| crystal | space group | functional | result |
|---|---|---|---|
| Y2FeAlO6 | P21/c | HSE06 | highest Fe on-site moment magnitude within atom-centered spheres 4.03 μ_B; highest O on-site moment magnitude within atom-centered spheres 0.11 μ_B |
| CuInLaMg | F-43m, cubic | r2SCAN | 450 nm reflectance 53 %; 550 nm reflectance 56 %; 633 nm reflectance 60 %; 650 nm reflectance 61 % |
| Ga2PdYZn | I-4m2, tetragonal | r2SCAN | avg. Bader vol. (Y) 16.4 Å^3; avg. Bader vol. (Pd) 21.4 Å^3; avg. Bader vol. (Zn) 15.7 Å^3; avg. Bader vol. (Ga) 18.4 Å^3 |
| AgHf3Mo2 | P4/mmm, tetragonal | r2SCAN | total DOS at the Fermi energy calculated with SOC 0.84 per eV per atom |
| Ag3Pd12Sb | P4/mmm, tetragonal | r2SCAN | ρλ figure of merit along the worst transport axis 13.4 ×10⁻¹⁶ Ω m²; current spin polarisation P 1 % |
| Hf5In4Ir2 | Pbam, orthorhombic | r2SCAN | Hf 5d projected DOS at the Fermi level (states/eV per Hf atom) 0.27; Ir 5d projected DOS at the Fermi level (states/eV per Ir atom) 0.23; In 5s projected DOS at the Fermi level (states/eV per In atom) 0.019; In 5p projected DOS at the Fermi level (states/eV per In atom) 0.11 |
| AlGdPt | Pnma, orthorhombic | r2SCAN | largest spin magnetic moment in an atom-centered sphere 7.10 μ_B; E(best non-AM order) − E(best AM order) -17 meV per magnetic atom |
| RhSb | P63/mmc, hexagonal | r2SCAN | occupation n_4d per Rh atom 8.5; normalized first moment of the occupied Rh 4d projected density of states about EF -2.86 eV; occupation n_5s per Sb atom 1.6; normalized first moment of the occupied Sb 5s projected density of states about EF -10.17 eV; occupation n_5p per Sb atom 3.2; normalized first moment of the occupied Sb 5p projected density of states about EF -4.07 eV |
| Br6CsPu | R-3m, rhombohedral | r2SCAN+U | distance between the nearest plutonium and bromine atoms 2.69 Å; distance between the nearest cesium and bromine atoms 3.87 Å |
| Ag7SnTe6 | R3, rhombohedral | r2SCAN+rVV10 | Ag 4d projected DOS at the Fermi level (states/eV per Ag atom) 0.14; Sn 5s projected DOS at the Fermi level (states/eV per Sn atom) 0.22; Sn 5p projected DOS at the Fermi level (states/eV per Sn atom) 0.12; Te 5s projected DOS at the Fermi level (states/eV per Te atom) 0.010; Te 5p projected DOS at the Fermi level (states/eV per Te atom) 0.76 |
| Mg2Ru5GeSi2 | P4/mbm | r2SCAN | heat of formation -0.38 eV/atom |
| HgMnO6Po | P312, trigonal | r2SCAN | heat of formation -1.02 eV/atom |
| Rh3Te2 | Ibam, orthorhombic | r2SCAN | 400–700 nm absorption cross section per volume of a sphere in water in the small-particle limit 13 μm²/μm³; 700–1350 nm absorption cross section per volume of a sphere in water in the small-particle limit 4.6 μm²/μm³ |
| CeO12Rb2U3 | R-3m, rhombohedral | r2SCAN | mean Bader charge on rubidium atoms 0.93 e; mean Bader charge on cerium atoms 2.44 e; mean Bader charge on uranium atoms 3.03 e; mean Bader charge on oxygen atoms -1.11 e |
| Na2HfCl6 | R-3 | r2SCAN+rVV10 | main component Vzz of the EFG tensor at Na 0.23 ×10²¹ V/m²; asymmetry parameter of the electric field gradient at Na 0.00; Na quadrupolar coupling constant CQ (absolute value) 0.567 MHz; highest zero-field quadrupole resonance frequency of the Na nuclei 0.284 MHz; main component Vzz of the EFG tensor at Hf 1.92 ×10²¹ V/m²; asymmetry parameter of the electric field gradient at Hf 0.00 |
| Br6CsHgPa | P-31c, trigonal | r2SCAN+rVV10 | hull distance 102 meV/atom; cohesive energy per atom 3.41 eV/atom; mass per unit volume 4.75 g/cm3; formation energy per atom including spin-orbit coupling -1.488 eV/atom |